Task: estimate the r2SCAN+rVV10 result for a C atom (bonded to 2 H and 2 C; one of 2 alike) of intact adsorbed 3-hexyne on Ru(0001), with a full layer of H in fcc hollows (coverage 0.99 per nm²) (remark: at best metastable, as a reacted form is lower; a bond of the surface opens).
Answer: bond length d(C-H) 1.09 Å, d_min(C–C) 1.51 Å, maximum C–C bond length 1.53 Å and height along the surface normal, measured from the adsorbate-free slab's topmost heavy atom 3.0 Å

Q: What does r2SCAN+rVV10 give for a C atom (in C8H13HfO; bonded to H, 2 C and Hf; one of 4 alike) of the adsorbed product of the step O-H* + Hf(MeCp)2Me(OMe) → O-Hf(MeCp)Me(OMe)* + MeCpH on OH-terminated α-cristobalite SiO2(101) bearing 4.9 single Si–OH groups per square nanometer (adsorbate coverage of 0.61 per nm²) (remark: the product may have lower forms)?
A: The bond length d(C-H) is 1.08 Å, the d_min(C–C) is 1.41 Å, the maximum C–C bond length is 1.42 Å, the bond length d(C-Hf) is 2.48 Å and the height along the surface normal, measured from the adsorbate-free slab's topmost heavy atom is 2.0 Å.

Q: What does r2SCAN+rVV10 give for a C atom (bonded to H, O and C) of intact adsorbed butanal on amorphous Al2O3 bearing 7.2 OH groups per square nanometer (adsorbate coverage of 0.90 per nm²) (remark: one small patch, and a learned potential made the glass; the surface is metastable, as it has a lower form)?
A: The bond length d(C-H) is 1.10 Å, the bond length d(C-O) is 1.23 Å, the r(C-C) is 1.48 Å and the height along the surface normal, measured from the adsorbate-free slab's topmost heavy atom is 0.7 Å.

Task: estimate the r2SCAN+rVV10 result for a C atom (bonded to 3 H and Si; one of 3 alike) of intact adsorbed SiMe3Cl on Mo(110)-(2×1)-O (θ = 1/2, 3-fold hollow sites) (adsorbate coverage of 0.89 per nm²) (remark: at best metastable, as a reacted form is lower).
Answer: bond length d(C-H) 1.09 Å, bond length d(C-Si) 1.85 Å and height along the surface normal, measured from the adsorbate-free slab's topmost heavy atom 2.5 Å

Q: What does r2SCAN+rVV10 give for a C atom (bonded to 2 H, O and C) of intact adsorbed EtOH on OH-terminated m-HfO2(-111) (terminal OH: 2.3 nm⁻², bridging OH: 2.3 nm⁻²) (adsorbate coverage of 0.76 per nm²)?
A: The bond length d(C-H) is 1.09 Å, the bond length d(C-O) is 1.44 Å, the r(C-C) is 1.51 Å and the height along the surface normal, measured from the adsorbate-free slab's topmost heavy atom is 1.3 Å.

Q: What does r2SCAN+rVV10 give for a C atom (in C3H6O2; bonded to 3 H and C) of reacted EtCOOH (inserted into a surface Si-Si bond) on Cl-covered Si(100)-p(2×1) with all dimers doubly occupied (one Cl per dimer Si) (adsorbate coverage of 0.85 per nm²) (remark: other products may be lower)?
A: The bond length d(C-H) is 1.09 Å, the r(C-C) is 1.53 Å and the height along the surface normal, measured from the adsorbate-free slab's topmost heavy atom is 1.8 Å.